Computed values

* fcc platinum: LAK spin magnetic moment of Pt 0.59 μ_B